Simulation summary

Within r2SCAN, a (121)-oriented ScDyS3 surface (space group Pnma) (alternate slab termination) is found to have a specific surface energy of 0.82 J m-2. The (001) surface of BaIrP (space group P4/nmm) was studied in r2SCAN, where its specific surface energy equals 0.22 J m-2. Within r2SCAN, a (102)-oriented L10 CdPd surface is found to have a specific surface energy of 1.32 J m-2. Within r2SCAN, the (210) surface of LiPN2 (space group Pna21) (remark: may be polar) is found to have a specific surface energy of 2.34 J m-2. a (001)-oriented PtNiGe surface (space group P4/nmm) (spin-paired calculation) was studied in r2SCAN, where its specific surface energy equals 1.35 J m-2. Within r²SCAN+rVV10, a (311)-oriented IrCoNa2S4 surface (space group C2/m) (spin-paired calculation) is found to have a specific surface energy of 0.86 J m-2. a (103)-oriented TlAcSi surface (space group Imma) was studied in r2SCAN (remark: perhaps lowered by a distortion), where its specific surface energy equals 0.53 J m-2. a (10-12)-oriented ordered Hf0.5Zr0.5O surface (space group P-6) was studied in r2SCAN, where its specific surface energy equals 1.67 J m-2. Within r2SCAN, a (001)-oriented CuNiCs2As2 surface (space group Pmc2_1) is found to have a specific surface energy of 0.35 J m-2. Within r2SCAN, a (110)-oriented Ga4Mn surface (space group Im-3m) is found to have a specific surface energy of 1.31 J m-2. Within PBE, a (111)-oriented Rh2P surface (space group Fm-3m) is found to have a specific surface energy of 1.54 J m-2. a (0001)-oriented PdLaGe surface (space group P6_3/mmc) was studied in r2SCAN, where its specific surface energy equals 1.30 J m-2. a (10-10)-oriented PtBa2 surface (space group P6_3/mmc) was studied in PBE (remark: perhaps lowered by a distortion), where its specific surface energy equals 0.10 J m-2. Within r²SCAN+rVV10, a (011)-oriented PdK2O2 surface (space group Immm) is found to have a specific surface energy of 0.64 J m-2. Within PBE, the (10-12) surface of BaYGa4 (space group P6/mmm) is found to have a specific surface energy of 0.71 J m-2. a (111)-oriented Al2Ba surface (space group Fd-3m) was studied in r2SCAN, where its specific surface energy equals 0.48 J m-2.